crystal	case	method	remark	interlayer distance between the lower TiAl and TiN [Å]	shortest interfacial Al-N distance, bottom TiAl to TiN [Å]	shortest interfacial Al-Ti distance, bottom TiAl to TiN [Å]	shortest interfacial Ti-N distance, bottom TiAl to TiN [Å]	shortest Ti-Ti distance (between the lower TiAl and the TiN) [Å]
the L10 TiAl(101) / 7 atomic planes of N-terminated rock-salt TiN(111) / L10 TiAl(101) junction	listed from the bottom up, matched at 2:4:2 surface cells, strained by up to 4%, close-packed rows parallel, the two leads aligned	DFT-r2SCAN	an idealized interface	1.19	2.00	2.96	2.05	2.95